Simulation summary

Calculations on neutral C on the Ge site (site 5 of 6) in Sn₂Si₅CGe₆ (space group No. 1) (28 atoms per supercell, pure elements as reference) with vdW-DF2 (remark: doubtful: it includes the strain energy of another functional's geometry) yield an energy of formation of 0.65 eV.